Computed values

When a free-standing (011) film of 12 cation layers cut from polar orthorhombic (Pca21) ZrO2 (polar axis c, with 1 × (OH⁻ added on the positive face and H⁺ added on the negative face) per 38 Å² cell) is calculated with r2SCAN on r2SCAN+rVV10 geometries (remark: not checked against measurements; the bare film is only metastable), the ΔE per surface charge pair added by H2O uptake, vs. the bare slab (negative if favorable) is -3.642 eV. We ran r2SCAN+rVV10 on a freestanding (001)-oriented Hf0.5Zr0.5O2 thin film 6 cation layers thick, cut from the ferroelectric orthorhombic Pca2_1 phase (P ∥ c, alternating Hf/Zr planes, 1×2 cell, 3 OH⁻ (+ face) and 3 H⁺ (− face) adsorbed per 53 Å²) (remark: not checked against measurements; includes the effect of the field from its faces' net charge; rough, as the bare film leaves this phase) and found that its ΔE per surface charge pair added by H2O uptake, vs. the bare slab (negative if favorable) is -1.732 eV. When a freestanding (010)-oriented HfO2 thin film 6 cation layers thick, cut from the ferroelectric orthorhombic Pca2_1 phase (polar axis: c, adsorbate: O as peroxide, atoms added per face per cell: 1, cell area: 26 Å²) is calculated with one-shot HSE06 on r2SCAN+rVV10 orbitals and geometries (remark: not checked against measurements; the bare film is only metastable), the ΔE per O added as peroxide (from bare film + O2, ΔE < 0 favourable) is 0.227 eV and the ionisation energy change ΔIE from the bare film (bulk band-edge reference, two-face average) is -0.03 eV. We ran LDA on r2SCAN+rVV10 geometries on a free-standing (0001) film of 6 cation layers cut from wurtzite (P63mc) AlN (2×2 cell, with 2 × (F⁻ added on the positive face and H⁺ added on the negative face) per 33 Å² cell) (remark: not checked against measurements; includes the effect of the field from its faces' net charge; the bare film is only metastable) and found that its ΔE per surface charge pair added by HF uptake, vs. the bare slab (negative if favorable) is -6.088 eV.